{"formula": "ZrSi₂", "sg": "Cmcm, orthorhombic", "case": "Rh interstitial migration, axes c < a < b", "xc": "RPBE on r2SCAN geometries", "remark": "not checked against measurements", "migration barrier (along [100]) [eV]": 2.92, "migration barrier (within the (010) plane) [eV]": 2.94, "upper bound on the migration barrier (in all three dimensions) [eV]": 5.27, "solution energy at the highest saddle (against bulk Rh) [eV]": 1.75}
{"formula": "amorphous gallium zinc oxide with an atomic Ga:Zn ratio of 1:5", "case": "O atom (bonded to 1 Ga and 3 Zn; 2.76 Å from the defect) at interstitial H (charge -1; as a hydroxyl; nearest metals Zn at 2.3 Å, Zn at 2.3 Å, Ga at 2.4 Å, Zn at 2.4 Å and Zn at 2.6 Å)", "xc": "HSE06 on r2SCAN geometries", "remark": "such values missed their lab check; a learned potential made the glass; it may ionize in a larger cell; metals trap two of the electrons, and in HSE06 such forms are almost never as stable as charge +1", "quadrupole coupling C_Q of ¹⁷O [MHz]": -2.27}
{"formula": "InP", "case": "As atom occupying an In lattice site, charge +1, spin 1/2, about Td symmetry, nucleus: In with 4 P at 2.56 Å, 4.97 Å from the atom with the most spin, mean of 12 alike", "xc": "HSE06", "remark": "the isotropic part lacks core polarization", "principal ¹¹⁵In hyperfine value (smallest in size) [MHz]": -3.76, "principal ¹¹⁵In hyperfine value (middle in size) [MHz]": -3.83, "principal ¹¹⁵In hyperfine value (largest in size) [MHz]": -4.17}
{"formula": "bare monoclinic HfO2(001)", "case": "surface O atom (bonded to 2 Hf, and to Hf of the adsorbate; 0.1 Å above the adsorbate-free surface's top heavy atom) beside intact adsorbed HfCl4, coverage 0.95 per nm²", "xc": "r2SCAN+rVV10", "remark": "the surface is metastable, as it has a lower form; partly dissociated, with a bond stretched by over 18%; a bond of the surface opens", "shortest bond length O-Hf [Å]": 2.02, "longest bond length O-Hf [Å]": 2.47, "bond length O-Hf (to the adsorbate) [Å]": 2.01}
{"formula": "hydroxylated β-Ga2O3(010), with 5.8 terminal OH and 5.8 bridging OH per nm²", "case": "reaction O-SnMe(NMe2)2* + H2O → O-SnMe(NMe2)(OH)* + HNMe2 (co-reactant's ligand exchange; following O-H* + SnMe(NMe2)3 → O-SnMe(NMe2)2* + HNMe2; the grafted Sn is bonded to one O and one OH of the surface), 1.37 nm² cell", "xc": "r2SCAN+rVV10", "remark": "not checked against measurements", "adsorption energy before reaction (negative if bound) [eV]": -0.88, "reaction energy (from the separated reactants to the separated products) [eV]": -0.87, "reaction energy (from the separated reactants to the separated products, at the best site found) [eV]": -0.99, "reaction energy (from the separated reactants to the adsorbed products, before desorption) [eV]": -0.71}
{"formula": "initially bare anatase TiO2(001), after adsorbing 0.8 HF per nm²", "case": "1.28 nm² cell", "xc": "r2SCAN+rVV10", "remark": "a rebuilt layer, which a real surface needn't reach; the starting surface has a lower form", "highest occupied level of the slab's upper half (relative to vacuum) [eV]": -7.47, "lowest unoccupied level of the slab's upper half (relative to vacuum) [eV]": -4.92}
{"formula": "amorphous SiO2 with 4.1 OH per nm²", "case": "etch step (*O)SiF3 + CHF3(g) → *OCHF2 + SiF4(g) (CHF3 breaking the last Si-O back bond; once the site has reacted with 2 HF), at the Si that starts bonded to F at 1.56, F at 1.57, F at 1.57 and O at 1.60 Å, whose 1.60 Å bond breaks, 1.45 nm² cell", "xc": "RPBE//r2SCAN+rVV10", "remark": "r2SCAN+rVV10 missed its lab check on barriers; one patch of a glass that a learned potential made; one site of one small amorphous model; the saddle may be that of another motion; the surface is metastable, as it has a lower form", "activation barrier (from the adsorbed state) [eV]": 2.25, "transition-state energy (relative to the separated reactants) [eV]": 2.52, "reverse barrier (from the adsorbed products) [eV]": 2.09, "overall barrier (largest rise from any state to a later one, desorption included) [eV]": 2.52}
{"formula": "InAlP2 (P-4m2) with C on 3.12% of the P sites (6.8×10²⁰ cm⁻³)", "case": "ordered alloy, periodic array of neutral dopants, at the undoped r2SCAN lattice, no spin-orbit coupling", "xc": "TASK on r2SCAN geometries", "remark": "not checked against measurements", "Fermi level below the valence band edge (undoped host with as many holes in jellium) [eV]": 0.218}
{"formula": "reaction SiH3CH3* → SiH2CH3* + H* on Si-terminated MnP-type RhSi(011) (axes b < a < c) precovered with 4.4 PF3 per nm²", "case": "1.58 nm² cell", "xc": "r2SCAN+rVV10//rev-vdW-DF2", "remark": "the same calculation in rev-vdW-DF2 missed its lab check on clean surfaces' barriers; any barrier to entering the layer is left out; the top lies below the separated reactants or products", "energy of the transition state relative to the gas-phase reactant [eV]": -0.38}
{"formula": "non-crystalline In–Ga–Zn oxide with [In]:[Ga]:[Zn] = 1:2:1", "case": "O atom (bonded to 2 In, 1 Ga and 1 Zn; to 2 In and 1 Ga without the defect; 3.93 Å from the defect) at an O vacancy with two H 2.2 and 4.7 Å away (charge +2; as one H on metal and a hydroxyl; the missing O was bonded to 2 In, 1 Ga and 1 Zn; the metals nearest to the vacant site are Zn at 2.0 Å, Ga at 2.1 Å, In at 2.5 Å, In at 2.9 Å and Ga at 3.2 Å)", "xc": "r²SCAN", "remark": "such values missed their lab check; a learned potential made the glass", "quadrupole coupling C_Q of ¹⁷O [MHz]": 3.77, "field-gradient asymmetry η": 0.17}
{"formula": "GaN", "case": "Be-Al pair (Be_Ga–Al_Ga), charge 0, Cs symmetry, local vibrational mode: the 3rd highest of 8, in a phonon gap", "xc": "r²SCAN", "remark": "its lab check passed, but had no case like this", "harmonic wavenumber [cm-1]": 450}
{"formula": "free-standing wz-ZnO(0001) (bulk space group P6_3mc, thickness of 6 cation layers)", "case": "2×2 cell, with 3 × (NH2⁻ added on the positive face and H⁺ added on the negative face) per 36 Å² cell", "xc": "PBEsol on r2SCAN+rVV10 geometries", "remark": "not checked against measurements; the relaxation didn't fully converge; unsure, as the film's gap is nearly or fully closed in r2SCAN+rVV10; includes the effect of the field from its faces' net charge", "excess energy per surface area (mean of both faces, relative to the crystal and free NH3 at 0 K) [J/m²]": 0.924, "energy relative to the bulk wurtzite (P63mc) phase and free NH3 at 0 K [meV per cation]": 173.7}